r²SCAN+rVV10 run on R-3m Sb(0001) on Fm-3m TaC(100) finished: work of separation = 0.78 J m⁻², shortest nearest-neighbor distance across the interface = 2.88 Å, work function difference (Sb minus TaC) = 0.79 eV
r²SCAN+rVV10 run on RuAl(110) on SnO2(101) (rutile structure) (remark: this method failed its lab check) finished: work of separation = 2.83 J m⁻², metal–substrate work of adhesion W_a (not exceeding 2σ_metal) = 2.83 J m⁻², angle of contact = 87 °
r²SCAN+rVV10 run on BaAg5 (10-10) [P6/mmm]/ZrO2 (110) [P2_1/c] stack (remark: this method failed a lab check: work of separation) finished: work of separation = 0.98 J m⁻²
r²SCAN+rVV10 run on LuS (100) [Fm-3m]/MgAs4 (100) [P4_12_12] stack (remark: this method failed a lab check: work of separation) finished: work of separation = 1.07 J m⁻²
r²SCAN+rVV10 run on DyH2 (111) [Fm-3m]/TbAsO4 (100) [I4_1/amd] stack (remark: this method failed a lab check: work of separation) finished: work of separation = 0.98 J m⁻²
r²SCAN+rVV10 run on HfO2 (111) [Fm-3m]/BaZnO2 (0001) [P3_121] stack finished: work of separation = 1.45 J m⁻², shortest nearest-neighbor distance across the interface = 1.89 Å, interfacial dipole energy = 0.36 eV
r²SCAN+rVV10 run on NaYS2 (10-14) [R-3m]/LiBr (100) [Fm-3m] stack finished: work of separation = 0.74 J m⁻², shortest nearest-neighbor distance across the interface = 2.51 Å, interfacial dipole energy = -0.55 eV
r²SCAN+rVV10 run on LaMg (111) [Pm-3m]/MgMoN2 (0001) [P6_3/mmc] stack (remark: this method failed a lab check: work of separation) finished: work of separation = 2.95 J m⁻²